clean Mo(110), reaction MoO2Cl2 → MoO2Cl2* (between the inhibitors) at a full inhibitor layer of pivalic acid (bound by tBuCOOH → C5H9O* + O* + ½ H2; 2.6 per nm²), surface cell area 1.54 nm², p = 10 Pa by transition-state theory on rev-vdW-DF2//r2SCAN+rVV10 (remark: not checked against measurements; from a constrained structure, not a true saddle; the inhibitors move aside, over an unknown barrier; the top may be a constrained point on the way into the layer; with estimated vibrations) => log10 of the site-normalized net reaction rate in s⁻¹ at 250 °C, with competing channels neglected -2.3, log10 of the site-normalized net reaction rate in s⁻¹ at 400 °C, with competing channels neglected -1.9, log10 of the site-normalized net reaction rate in s⁻¹ at 550 °C, with competing channels neglected -3.0
gaseous SH(NEtMe), name: (ethylmethylamido)hydridosulfur by PBE0-D3(BJ)//ωB97X-D3(BJ) (remark: not checked against measurements) => vertical IP 8.85 eV, adiabatic IP 7.53 eV, adiabatic electron affinity (anion is a weakly bound complex of fragments) 0.24 eV, VDE of the anionic complex of weakly interacting fragments 2.57 eV
two-atom system of uncharged Si and Cl in free space, lowest electronic state found, head-on collision, vs. center-of-mass energy by scalar-relativistic CCSD(T) (remark: not checked against measurements) => distance of closest approach at 1 eV 1.549 Å, distance of closest approach at 3 eV 1.493 Å, distance of closest approach at 10 eV 1.365 Å, distance of closest approach at 30 eV 1.180 Å, distance of closest approach at 100 eV 0.905 Å, distance of closest approach at 300 eV 0.636 Å
the gas-phase ion-pair formation e⁻ + Ti(C5Me5) → Ti⁺ + C5Me5⁻ + e⁻ by B2GP-PLYP-D3(BJ)//ωB97X-D3(BJ) (remark: not checked against measurements; a ground state's spin is unsure) => thermochemical onset at 0 K 8.82 eV
amorphous InGaZnO4 (cooled at 270 K/ps), O atom (bonded to 1 Ga and 3 Zn; 3.22 Å from the defect) at an O vacancy holding one H (charge -1; as H on metal; the missing O was bonded to 2 In and 1 Ga; nearest metals Zn at 1.5 Å, In at 1.9 Å, Zn at 2.1 Å, Zn at 2.6 Å and Ga at 3.0 Å) by r2SCAN (remark: not checked against measurements; a learned potential made the glass; metals trap two of the electrons, and in HSE06 such forms are almost never as stable as charge +1; includes a lasting rearrangement of the glass; without the cell's charged background, about 0.2 eV higher per unit of positive charge; with the core hole its sign may differ) => initial-state oxygen 1s core-electron binding energy minus its mean value in the film without defects 0.13 eV, change in the atom's initial-state O 1s binding energy on introducing the defect -0.03 eV
wurtzite-type Al$_{0.75}$Y$_{0.25}$N(0001) capacitor with Si-terminated CoSi$_{2}$(111) electrodes at zero bias, 8 cation planes thick, ordered alloy with zigzag chains of the rarer cation, fluorite-type CoSi2 strained to fit the film, abrupt single-domain model by RPBE on r2SCAN+rVV10 geometries (remark: not checked against measurements; an electrode reconstructed) => out-of-plane electric field E$_{film}$ (negative if opposed to the polarization P) 3.0 MV/cm
O$_{2}$* → 2 O* on C$_{2}$H$_{5}$-precovered Ru(0001) (2.9 C$_{2}$H$_{5}$/nm²), periodic surface cell of 1.02 square nanometres by rev-vdW-DF2 (remark: not checked against measurements; an adsorbed state may be short-lived; it may split as it lands; the search may have missed a lower arrangement of the layer) => Δ$_{r}$E for separately adsorbed species -3.80 eV
an isolated pair of neutral P and Fe atoms, lowest electronic state found by scalar-relativistic r2SCAN => highest occupied orbital eigenvalue ε$_{H}$ at 0.2 Å -4.55 eV, highest occupied orbital eigenvalue ε$_{H}$ at 0.25 Å -3.31 eV, highest occupied orbital eigenvalue ε$_{H}$ at 0.3 Å -2.90 eV, highest occupied orbital eigenvalue ε$_{H}$ at 0.35 Å -2.54 eV, highest occupied orbital eigenvalue ε$_{H}$ at 0.4 Å -4.06 eV, highest occupied orbital eigenvalue ε$_{H}$ at 0.45 Å -4.88 eV
CH$_{3}$CH(CH)NC(CH$_{3}$)NCH(CH$_{3}$)CH$_{3}$ + O → CH$_{3}$CH(CH)NC(CH$_{3}$)NCH(CH$_{2}$)CH$_{3}$ + OH reaction with all species adsorbed on Co(0001) by harmonic transition-state theory on r2SCAN+rVV10//rev-vdW-DF2 (remark: the same calculation in rev-vdW-DF2 missed its lab check on barriers; its magnetic state may differ from rev-vdW-DF2's) => log10 k$_{fwd}$ (s⁻¹ per site, unit coverages) at 200 °C 2.1, log10 k$_{fwd}$ (s⁻¹ per site, unit coverages) at 300 °C 4.0, log10 k$_{fwd}$ (s⁻¹ per site, unit coverages) at 400 °C 5.2, log10 of the reverse reaction rate per site in s⁻¹ at unit coverages and 300 °C 4.2
gaseous YO(OH), name: hydroxooxoyttrium by CCSD(T)//ωB97X-D3(BJ) (remark: not checked against measurements) => vertical IP 8.74 eV, adiabatic IP 8.18 eV, VEA 0.99 eV, adiabatic EA 1.09 eV, vertical detachment energy (VDE) of the anion 1.12 eV
the gas-phase ion-pair formation e⁻ + MeCp → C6H6⁺ (SMILES CC1=CC=C[C]1) + H⁻ + e⁻, parent molecule: methylcyclopentadienyl radical by CCSD(T)//ωB97X-D3(BJ) (remark: not checked against measurements; a ground state's spin is unsure) => thermochemical onset at 0 K 12.36 eV
non-crystalline HfO$_{2}$ with 6.7 surface OH groups per square nanometer, reaction O-[C5H13O2Si]* + Hf(MeCp)2Me(OMe) → O-Hf(MeCp)2(OMe)* + [C5H13O2Si]Me* (Hf(MeCp)2Me(OMe) = methoxo(methyl)bis(methylcyclopentadienyl)hafnium) at a full inhibitor layer of trimethoxy(propyl)silane (bound by Si(nPr)(OMe)3 + H* → SiC5H13O2* + CH4O; 2.5 per nm²), less one molecule per cell,, 1.19 nm² periodic slab model by ωB97M-V//r2SCAN+rVV10 (remark: not checked against measurements; a spectator ligand has slipped on or left its metal; one patch of a glass that a learned potential made) => reaction energy before product desorption, relative to the separated reactants -0.15 eV
glassy In$_{2}$O$_{3}$, In atom (with a share of the trapped electrons; neighbours O at 2.08, 2.11, 2.19 and 2.45 Å; nearest metal In at 2.73 Å; 3.54 Å from the defect) at interstitial H (charge -1; as a hydroxyl; nearest metals In at 2.6 Å, In at 2.7 Å, In at 2.8 Å, In at 2.9 Å and In at 3.0 Å) by r2SCAN (remark: not checked against measurements; a learned potential made the glass; metals trap two of the electrons, and in HSE06 such forms are almost never as stable as charge +1; includes a lasting rearrangement of the glass; without the cell's charged background, about 0.2 eV higher per unit of positive charge; with the core hole its sign may differ) => initial-state indium 1s core-electron binding energy minus its mean value in the film without defects 0.49 eV, change in the atom's initial-state In 1s binding energy on introducing the defect 0.22 eV
the reaction Pt(MeCp)(CH3)3(g) + 1/3 Si3H8(g) → PtSi(s) + cyclo[C(CH2)CHCHCHCH](g) + 3/2 C2H4(g) + 10/3 H2(g) by ωB97M(2) with measured sublimation enthalpies and rev-vdW-DF2's formation energy of the solid (remark: the same calculation in ωB97M-V missed its lab check) => ΔH$_{rxn}$(298 K) -0.18 eV
B-tantalum(V) oxide, Pd$_{\mathrm{i}}$ by r2SCAN (remark: the spin is unsure; a lower state may be missing) => unpaired-spin count for q = +4 0.0, unpaired-spin count for q = +3 1, unpaired-spin count for q = +1 1, unpaired-spin count for q = 0 0.0, Pd site-projected magnetic moment inside the PAW augmentation sphere, defect charge +3 0.57 μB, Pd site-projected magnetic moment inside the PAW augmentation sphere, defect charge +1 0.72 μB
wurtzite ZnO alloyed with Be at 25% of the cation sites, (0001) film, equibiaxial strain +2%, one SQS realization, cell contents Zn$_{36}$Be$_{12}$O$_{48}$ by PBEsol (remark: the same calculation in r2SCAN+rVV10 missed its lab check) => ε$_{∞}$ perpendicular to c 4.35, out-of-plane optical dielectric constant (parallel to c) 4.41
In-Zn-O in the amorphous phase (In:Zn at. ratio 1:5), H atom (neighbours Zn at 1.64 Å (which has 4 O), Zn at 1.78 Å (3 O); nearest O at 2.18 and 2.37 Å) with the most spin in its sphere at interstitial H (charge 0; as H on metal; nearest metals Zn at 1.6 Å, Zn at 1.8 Å, In at 2.7 Å, Zn at 2.9 Å and Zn at 2.9 Å) by LAK on r2SCAN geometries (remark: a learned potential made the glass; the structure isn't a minimum in HSE06; this form is never the stable one in HSE06) => s contribution to the local spin moment in the PAW sphere 0.164 electrons
D03 Ni$_{3}$Sb, r²SCAN geometry by r2SCAN + Boltzmann transport with a constant mean free path (remark: this method missed its lab check; the lattice has imaginary phonons at 295 K in one or more functionals; the bands' parts of the mean Hall coefficient nearly cancel, so unequal scattering could change even its sign) => 295 K ordinary Hall coeff. (low field, − for electrons, + for holes) 0.136 ×10⁻¹⁰ m³/C
unimolecular decomposition of ZrClBr(g) to ZrBr(g) and Cl(g) by CCSD(T)//ωB97X-D3(BJ) (remark: not checked against measurements; a ground state's spin is unsure) => bond dissociation energy D_0 5.44 eV
HfO2/nitrided SiO2 on Si(001), N atom (bonded to 1 Si at 1.70 Å and 2 Hf at 2.04 to 2.05 Å; 0.2 Å into the amorphous SiO2 from the SiO2/HfO2 interface nearest the channel's lower face) in a stack by HSE06 ΔSCF (remark: atoms' shifts narrowly missed their lab check; one small model of the interface) => N 1s binding energy relative to the Si valence band maximum, calibrated to one experimental peak 395.89 eV
zirconium oxide Zr$_{3}$O (R$\bar{3}$c, rhombohedral), r²SCAN geometry by LAK => ρλ along the a axis at constant λ 55.2 ×10⁻¹⁶ Ω m², resistivity–mean free path product for transport along c, constant-λ approximation 21.6 ×10⁻¹⁶ Ω m², resistivity × mean free path (constant MFP, based on direction-averaged conductivity) 36.4 ×10⁻¹⁶ Ω m²
H/Si(001)-(2×1), H-covered everywhere but the reaction site, reaction SiHCl* → Si* + HCl(g) (elimination from an adsorbed fragment; the group's Cl leaves with one of its own H atoms) bridging the two atoms of one dimer (Si and Si), 2.36 nm² simulation cell by r2SCAN+rVV10 => transition-state interatomic distance of the Cl–H bond made in the reaction 1.45 Å, TS bond length of the Si–Cl bond that is cleaved 2.63 Å, TS bond length of the Si–H bond that is cleaved 1.79 Å, lower bound on the size of the imaginary frequency along the reaction coordinate at the TS 419 cm⁻¹
gas-phase ion-pair dissociation e⁻ + SbO(OH) → Sb(OH)⁺ + O⁻ + e⁻ by ωB97M-V//ωB97X-D3(BJ) (remark: not checked against measurements) => thermochemical onset at 0 K 11.17 eV
two-atom system of uncharged H and Sn in free space, lowest state identified, spin-unrestricted SCF by scalar-relativistic r2SCAN => ⟨S²⟩ at 1.2 Å 0.76, ⟨S²⟩ at 1.3 Å 0.76, ⟨S²⟩ at 1.4 Å 0.76